Computed values

Compound; System; Method; Remark; Calculated bandgap energy [eV]
thortveitite-type magnesium diarsenate; (110) facet, 15.5 Å thick film; HSE06@PBE; doubtful: the cells may differ in a second way, such as a distortion that only some of them made, so their differences needn't come from the stated change; 5.0